Zr2TiAu (space group P4/mmm), (100) in-plane biaxial strain of +1.6%, no out-of-plane cell relaxation; EAM (force field) (remark: without LO-TO splitting); highest zone-center phonon frequency 218 cm⁻¹
Ga2Se2Te (space group I41md), -1.5% (110) biaxial strain; PBEsol (remark: without LO-TO splitting); highest zone-center phonon frequency 292 cm⁻¹